{"formula": "intermetallic EuCo₂Al₉", "sg": "P6/mmm", "xc": "r²SCAN", "R at λ = 450 nm [%]": 55, "R at λ = 550 nm [%]": 59, "R at λ = 633 nm [%]": 59, "R at λ = 650 nm [%]": 59}
{"formula": "scandium rhenium boride Sc₂ReB₆", "sg": "Pbam", "xc": "r²SCAN", "R at λ = 450 nm [%]": 45, "R at λ = 550 nm [%]": 44, "R at λ = 633 nm [%]": 47, "R at λ = 650 nm [%]": 47}
{"formula": "Mo₂WTe₂S₄", "sg": "P3m1", "xc": "r2SCAN+rVV10", "R at λ = 450 nm [%]": 44, "R at λ = 550 nm [%]": 39, "R at λ = 633 nm [%]": 39, "R at λ = 650 nm [%]": 39}
{"formula": "intermetallic CaLaNiCu", "sg": "Amm2", "xc": "r²SCAN", "R at λ = 450 nm [%]": 53, "R at λ = 550 nm [%]": 56, "R at λ = 633 nm [%]": 54, "R at λ = 650 nm [%]": 55}
{"formula": "intermetallic PtInAl", "sg": "Pnma", "xc": "r²SCAN", "R at λ = 450 nm [%]": 57, "R at λ = 550 nm [%]": 60, "R at λ = 633 nm [%]": 59, "R at λ = 650 nm [%]": 60}
{"formula": "lanthanum yttrium germanide LaYGe₃", "sg": "Cmcm", "xc": "r²SCAN", "R at λ = 450 nm [%]": 47, "R at λ = 550 nm [%]": 48, "R at λ = 633 nm [%]": 52, "R at λ = 650 nm [%]": 53}
{"formula": "BaSn2As2", "sg": "R-3m", "xc": "r2SCAN+rVV10", "R at λ = 450 nm [%]": 51, "R at λ = 550 nm [%]": 53, "R at λ = 633 nm [%]": 47, "R at λ = 650 nm [%]": 47}
{"formula": "Sr2Ir12Si7", "sg": "P-3", "xc": "r²SCAN", "R at λ = 450 nm [%]": 49, "R at λ = 550 nm [%]": 52, "R at λ = 633 nm [%]": 55, "R at λ = 650 nm [%]": 56}
{"formula": "PtCuAuZn", "sg": "Pmmm", "xc": "r²SCAN", "R at λ = 450 nm [%]": 56, "R at λ = 550 nm [%]": 61, "R at λ = 633 nm [%]": 63, "R at λ = 650 nm [%]": 64}
{"formula": "Sc₂CS", "sg": "P6₃/mmc", "xc": "r²SCAN", "R at λ = 450 nm [%]": 37, "R at λ = 550 nm [%]": 39, "R at λ = 633 nm [%]": 39, "R at λ = 650 nm [%]": 39}
{"formula": "Zr3Zn5", "sg": "Amm2", "xc": "r²SCAN", "R at λ = 450 nm [%]": 51, "R at λ = 550 nm [%]": 52, "R at λ = 633 nm [%]": 56, "R at λ = 650 nm [%]": 57}
{"formula": "intermetallic Ag₄AuSn", "sg": "Amm2", "xc": "r²SCAN", "R at λ = 450 nm [%]": 67, "R at λ = 550 nm [%]": 77, "R at λ = 633 nm [%]": 80, "R at λ = 650 nm [%]": 80}